DFT results

r2SCAN+rVV10 run on Ag2InAsSe4 (space group P1) finished: electron density of states mass = 0.61 m_e, effective density of conduction states at 300 K = 1.2e+19 per cm³, distance to the next conduction band = 1.37 eV, hole mass = 0.52 m_e, hole density of states mass = 0.67 m_e, effective density of valence states at 300 K = 1.4e+19 per cm³
r2SCAN+rVV10 run on CsEuSiS4 (space group P212121) finished: electron density of states mass = 8.9 m_e, effective density of conduction states at 300 K = 6.6e+20 per cm³, distance to the next conduction band of its spin = 0.00 eV, distance to the conduction bottom of the other spin = 3.66 eV, hole mass = 1.6 m_e, hole density of states mass = 2.9 m_e
DFT-r2SCAN run on Li6NBr3 (space group Ibca) finished: electron density of states mass = 0.40 m_e, effective density of conduction states at 300 K = 6.3e+18 per cm³, distance to the next conduction band = 0.19 eV, hole mass = 23 m_e, hole density of states mass = 15 m_e, effective density of valence states at 300 K = 1.4e+21 per cm³
DFT-r2SCAN run on RuSeS (space group Pmn21) finished: electron density of states mass = 0.90 m_e, effective density of conduction states at 300 K = 2.1e+19 per cm³, distance to the next conduction band = 0.80 eV, hole mass = 1.0 m_e, hole density of states mass = 2.4 m_e, effective density of valence states at 300 K = 9.2e+19 per cm³
r2SCAN+rVV10 run on Sr2AgN (space group R3m) finished: electron density of states mass = 0.23 m_e, effective density of conduction states at 300 K = 2.7e+18 per cm³, distance to the next conduction band = 3.98 eV, hole mass = 0.71 m_e, hole density of states mass = 3.1 m_e, effective density of valence states at 300 K = 1.4e+20 per cm³
r2SCAN+U run on Sr2CoHfO6 (space group Fm-3m) finished: electron density of states mass = 3.1 m_e, effective density of conduction states at 300 K = 1.3e+20 per cm³, distance to the next conduction band of its spin = 0.29 eV, hole mass = 2.0 m_e, hole density of states mass = 4.3 m_e, effective density of valence states at 300 K = 2.3e+20 per cm³
r2SCAN+rVV10 run on K2ZrAs2 (space group Ibam) finished: electron density of states mass = 2.1 m_e, effective density of conduction states at 300 K = 7.5e+19 per cm³, distance to the next conduction band = 0.00 eV, hole mass = 0.64 m_e, hole density of states mass = 1.9 m_e, effective density of valence states at 300 K = 6.6e+19 per cm³
r2SCAN+rVV10 run on KPdScCl6 (space group P312) finished: electron density of states mass = 11 m_e, effective density of conduction states at 300 K = 9.5e+20 per cm³, distance to the next conduction band of its spin = 0.01 eV, hole mass = 15 m_e, hole density of states mass = 16 m_e, effective density of valence states at 300 K = 1.6e+21 per cm³
DFT-r2SCAN run on Ce3UN6 (space group R-3) finished: electron density of states mass = 25 m_e, effective density of conduction states at 300 K = 3.1e+21 per cm³, distance to the next conduction band = 0.00 eV, hole mass = 6.1 m_e, hole density of states mass = 16 m_e, effective density of valence states at 300 K = 1.6e+21 per cm³
DFT-r2SCAN run on RbTaMoO6 (space group Imma) finished: electron density of states mass = 3.4 m_e, effective density of conduction states at 300 K = 1.6e+20 per cm³, distance to the next conduction band = 0.01 eV, hole mass = 2.2 m_e, hole density of states mass = 6.6 m_e, effective density of valence states at 300 K = 4.2e+20 per cm³
r2SCAN+rVV10 run on PbRuF7 (space group P-1) finished: electron density of states mass = 18 m_e, effective density of conduction states at 300 K = 1.9e+21 per cm³, distance to the next conduction band of its spin = 0.00 eV, hole mass = 7.7 m_e, hole density of states mass = 6.5 m_e, effective density of valence states at 300 K = 4.1e+20 per cm³
r2SCAN+rVV10 run on alpha-cadmium indium selenide finished: electron density of states mass = 0.15 m_e, effective density of conduction states at 300 K = 1.5e+18 per cm³, distance to the next conduction band = 1.35 eV, hole mass = 0.93 m_e, hole density of states mass = 3.6 m_e, effective density of valence states at 300 K = 1.7e+20 per cm³
DFT-r2SCAN run on magnesium tin nitride (space group I-42d) finished: electron density of states mass = 0.17 m_e, effective density of conduction states at 300 K = 1.8e+18 per cm³, distance to the next conduction band = 2.06 eV, hole mass = 1.4 m_e, hole density of states mass = 4.4 m_e, effective density of valence states at 300 K = 2.3e+20 per cm³
DFT-r2SCAN run on Sr6Au2N3Cl (space group P-3m1) finished: electron density of states mass = 1.2 m_e, effective density of conduction states at 300 K = 3.4e+19 per cm³, distance to the next conduction band = 0.18 eV, hole mass = 18 m_e, hole density of states mass = 28 m_e, effective density of valence states at 300 K = 3.6e+21 per cm³
r2SCAN+U run on VSbO2Cl (space group P21/m) finished: electron density of states mass = 1.3 m_e, effective density of conduction states at 300 K = 3.9e+19 per cm³, distance to the next conduction band of its spin = 1.21 eV, hole mass = 2.9 m_e, hole density of states mass = 5.9 m_e, effective density of valence states at 300 K = 3.6e+20 per cm³
DFT-r2SCAN run on alpha-barium dichromate finished: electron density of states mass = 8.5 m_e, effective density of conduction states at 300 K = 6.2e+20 per cm³, distance to the next conduction band = 0.00 eV, hole mass = 24 m_e, hole density of states mass = 13 m_e, effective density of valence states at 300 K = 1.2e+21 per cm³
DFT-r2SCAN run on BaSrCaSeO6 (space group F-43m) finished: electron density of states mass = 0.55 m_e, effective density of conduction states at 300 K = 1e+19 per cm³, distance to the next conduction band = 2.31 eV, hole mass = 2.5 m_e, hole density of states mass = 7.2 m_e, effective density of valence states at 300 K = 4.9e+20 per cm³
r2SCAN+rVV10 run on Rb4LaCe3Se8 (space group R-3m) finished: electron density of states mass = 12 m_e, effective density of conduction states at 300 K = 1e+21 per cm³, distance to the next conduction band of its spin = 0.00 eV, distance to the conduction bottom of the other spin = 0.05 eV, hole density of states mass = 21 m_e, effective density of valence states at 300 K = 2.4e+21 per cm³
DFT-r2SCAN run on BaLaCuRuO6 (space group P1) finished: electron density of states mass = 4.9 m_e, effective density of conduction states at 300 K = 2.7e+20 per cm³, distance to the next conduction band of its spin = 0.41 eV, hole mass = 2.7 m_e, hole density of states mass = 6.4 m_e, effective density of valence states at 300 K = 4.1e+20 per cm³
r2SCAN+rVV10 run on C10H4Cl2N4S4 (space group P21/c) finished: electron density of states mass = 1.5 m_e, effective density of conduction states at 300 K = 4.8e+19 per cm³, distance to the next conduction band = 0.09 eV, hole mass = 3.8 m_e, hole density of states mass = 6.9 m_e, effective density of valence states at 300 K = 4.5e+20 per cm³
r2SCAN+rVV10 run on Pb3SI3Br (space group P21/m) finished: electron density of states mass = 0.52 m_e, effective density of conduction states at 300 K = 9.5e+18 per cm³, distance to the next conduction band = 0.33 eV, hole mass = 1.3 m_e, hole density of states mass = 1.2 m_e, effective density of valence states at 300 K = 3.4e+19 per cm³
r2SCAN+rVV10 run on CsLiAg2Cl4 (space group I-42m) finished: electron density of states mass = 0.42 m_e, effective density of conduction states at 300 K = 6.9e+18 per cm³, distance to the next conduction band = 2.44 eV, hole mass = 1.7 m_e, hole density of states mass = 1.6 m_e, effective density of valence states at 300 K = 5e+19 per cm³
DFT-r2SCAN run on Sr2BiV3O11 (space group P-1) finished: electron density of states mass = 7.0 m_e, effective density of conduction states at 300 K = 4.6e+20 per cm³, distance to the next conduction band = 0.05 eV, hole mass = 6.8 m_e, hole density of states mass = 5.9 m_e, effective density of valence states at 300 K = 3.6e+20 per cm³
DFT-r2SCAN run on AgIn(SO4)2 (space group C2/m) finished: electron density of states mass = 0.50 m_e, effective density of conduction states at 300 K = 8.8e+18 per cm³, distance to the next conduction band = 2.59 eV, hole mass = 6.6 m_e, hole density of states mass = 15 m_e, effective density of valence states at 300 K = 1.4e+21 per cm³